LDA predicts that orthorhombic RuCo2NiSi8 (Cmmm) (remark: doubtful: it includes the strain energy of another functional's geometry) has a ΔEf of -0.49 eV per atom.